Computed values

crystal, system, method, remark, additional specific resistance due to the solute [fΩ m²], resistance-area product [fΩ m²], average electron reflection coefficient [%], area-normalized Landauer conductance [×10¹⁵ S/m²]
H at the Σ3 (112) coherent twin (symmetric tilt about [1-10]) in bcc Mo, "at interstitial sites, 2.74 atoms nm⁻² of solute", PBEsol + Landauer transport, the same calculation in r2SCAN missed its lab check on pure metals' clean boundaries, -0.001, 0.641, 44.3, 0.6908